gaseous CrO2F2⁺, doublet, cation of: difluorodioxochromium by ωB97X-D3(BJ) => centre-to-ligand Cr–O distance 1.583 angstrom, centre-to-ligand Cr–F distance 1.648 angstrom, ∠F–Cr–F 115 deg, θ(F–Cr–O) 111 deg, ∠O–Cr–O 97 deg
gas-phase formation of CrO2(HCOO)Cl and HCl from CrO2Cl2 and HCOOH by protonolysis by ωB97X-D3(BJ) => newly formed Cr–O bond distance in product 1 1.78 angstrom, MBO(Cr–O) for the new bond in the first product 0.89, partial atomic charge (Hirshfeld) on Cr in product 1 0.77 e, distance between the newly bonded H and Cl atoms in the second product 1.28 angstrom, Mayer bond order of the new H-Cl bond in the second product 0.99